Computed values

Compound; Symmetry; Case; Theory; Remark; Result
wurtzite AlN; P63mc; B on Al's site next to Sc on Al's site, charge +1, spin 1/2, about Cs symmetry, nucleus: N with 1 B at 1.48 Å, 2 Al at 1.93 Å and 1 Sc at 2.12 Å, 3.25 Å from the atom with the most spin; r2SCAN on HSE06 geometries; in a test radical the isotropic part was over 25% off the all-electron value; "isotropic hyperfine parameter A_iso of ¹⁴N 2.00 MHz; ¹⁴N anisotropic hyperfine constant b (A∥ = a + 2b) 1.49 MHz"
BN; F-43m; Mg on B's site, charge 0, spin 1/2, about C3v symmetry, nucleus: N with 3 B at 1.53 Å and 1 Mg at 1.87 Å, with the most spin; DD-PBE0 on HSE06 geometries; -; "isotropic hyperfine parameter A_iso of ¹⁴N 20.0 MHz; ¹⁴N anisotropic hyperfine constant b (A∥ = a + 2b) 24.0 MHz; ¹⁴N quadrupole coupling constant e²qQ/h 0.95 MHz; spin density integrated over the atom's Voronoi cell 0.420 electrons"